Calculated properties

PbZrO3 (space group R3c, #161) by r2SCAN meta-GGA => heat of formation -2.8 eV per atom
Co3PdNi4 (space group R3m) by r2SCAN meta-GGA => heat of formation 0.1 eV per atom
Cd4HgSeTe4 (space group Cm, #8) by r2SCAN meta-GGA => heat of formation -0.5 eV per atom
Mo3S3SeTe2 (space group Cm) by vdW-DF3-opt1 (remark: doubtful: it includes the strain energy of another functional's geometry) => heat of formation -0.7 eV per atom
NaPoSe2 (space group I41/amd, #141) by r²SCAN+D3(BJ)+SOC (remark: doubtful: it includes the strain energy of another functional's geometry) => heat of formation -0.6 eV per atom
Be2SnSiAs4 (space group I-4, #82) by GGA-PBEsol => heat of formation -0.2 eV per atom
HfNb3C2N2 (space group Cm, #8) by r2SCAN meta-GGA => heat of formation -1.1 eV per atom
Y7Ni2TeSe (space group Imm2, #44) by PET-OMat-S (machine-learned potential) => heat of formation -0.8 eV per atom
Ir4As4TeSe3 (space group R3) by vdW-DF2 => heat of formation -0.3 eV per atom
TaMo3 (space group C2/m, #12) by optB88-vdW (remark: doubtful: it includes the strain energy of another functional's geometry) => heat of formation -0.1 eV per atom
Y7Pt2Se2 (space group Imm2, #44) by r²SCAN+SOC (remark: doubtful: it includes the strain energy of another functional's geometry) => heat of formation -1.3 eV per atom
NaH3Si2O6 (space group Fdd2, #43) by r²SCAN+D3(BJ) (remark: doubtful: it includes the strain energy of another functional's geometry) => heat of formation -2.2 eV per atom
Pd2Zn3Al2 (space group C2/m, #12) by GGA-PBEsol => heat of formation -0.5 eV per atom
Cu3Au5In (space group Imm2, #44) by GGA-PBEsol => heat of formation -0.1 eV per atom
SrCaCdP2 (space group Cmc21, #36) by PET-OMat-S (machine-learned potential) => heat of formation -0.9 eV per atom
Rb2OsO4 (space group I-42m, #121) by MS2 (remark: doubtful: it includes the strain energy of another functional's geometry) => heat of formation -1.3 eV per atom
Cu3Au-type PdCu3 by r2SCAN meta-GGA => heat of formation -0.1 eV per atom
CoRu3Cu2Al6 (space group I4mm, #107) by mBEEF (remark: doubtful: it includes the strain energy of another functional's geometry) => heat of formation -0.7 eV per atom
LaCu6Si2 (space group P4/mmm, #123) by r2SCAN meta-GGA => heat of formation -0.3 eV per atom
LaNiGe2 (space group Cmcm, #63) by HSE06 hybrid DFT (remark: doubtful: it includes the strain energy of another functional's geometry) => heat of formation -0.8 eV per atom
Ni2InSn3 (space group P42/mcm, #132) by DFT-LDA (remark: doubtful: it includes the strain energy of another functional's geometry) => heat of formation -0.1 eV per atom
Al2SiSe (space group I-42d, #122) by DFT-LDA => heat of formation -0.3 eV per atom
CoSb2F12 (space group P-1, #2) by GAM (remark: doubtful: it includes the strain energy of another functional's geometry) => heat of formation -2.3 eV per atom
Cs4MgAsP (space group R3m, #160) by r²SCAN+D3(BJ) (remark: doubtful: it includes the strain energy of another functional's geometry) => heat of formation -0.5 eV per atom